DFT results

We ran HSE06 on Ni2Mo3V3 (space group R32) (remark: doubtful: the cell isn't fully relaxed) and found that its density of electronic states g(E) within roughly 0.4 eV on either side of the Fermi level is 0.583 states/eV per atom, its spin polarisation near the Fermi level is 11.37 %, its highest Γ-point phonon frequency of the simulation cell is 289.0 cm-1, its max. atomic spin moment m_s is 1.091 μ_B and its E_mix (ref. V3Ni and Mo3Ni, both Pm-3n) is -57.88 meV atom⁻¹.

When RuNiSrSi2 (space group F222) is calculated with vdW-DF3-opt2, the density of electronic states g(E) within roughly 0.4 eV on either side of the Fermi level is 0.450 states/eV per atom.